{"formula": "H interstitial in an amorphous In-Sn mixed oxide (In:Sn = 9:1 by moles of metal)", "case": "153-atom cell, configuration 6, Fermi energy at the conduction band edge, ½H2 reference", "xc": "HSE06", "remark": "a learned potential made the glass; the activation energy is too high, to judge by measurements on In-Ga-Zn oxides", "lowest formation energy plus long-range migration barrier (charge +1) [eV]": -0.42}